{"compound": "InGaAs2", "system": "recoiling As atom, CuAu-ordered zinc blende structure, bonded to 2 Ga and 2 In, 144-atom cell at 0 K, kicked along [-1 0.89 0.53], 12° from pointing at a bonded neighbour, on a line that passes 0.5 Å from the Ga atom 2.4 Å ahead, one trajectory after a recoil of 10.9 eV", "method": "r²SCAN molecular dynamics", "PKA kinetic energy at t = 7.3 fs [eV]": 9.90, "PKA kinetic energy at t = 9.52 fs [eV]": 9.05, "PKA kinetic energy at t = 11.85 fs [eV]": 7.83, "PKA kinetic energy at t = 20.59 fs [eV]": 2.26, "PKA kinetic energy at t = 27.65 fs [eV]": 0.88, "PKA kinetic energy at t = 40.87 fs [eV]": 1.05}
{"compound": "rutile SnO2", "space_group": "P42/mnm", "system": "vacancy of Sn, net spin 0 μB at charge 0 and 1 μB at charge -1, in a metastable form at charge 0", "method": "DD-r²SCAN", "remark": "the same atoms are lower as another defect; a lower electronic state was found; from an extrapolated curve; such values missed their lab check", "Franck–Condon energy EFC in final charge state -1, from the ground-state geometry of initial charge state 0 [eV]": 4.49}